First-principles data

r2SCAN meta-GGA predicts that CoUPbBaO6 in F-43m (remark: doubtful: the cell and its end members may not have kept one structure) has a ΔE_mix vs. Fm-3m Ba2UCoO6 and Fm-3m Pb2UCoO6 of 0.894 meV atom⁻¹.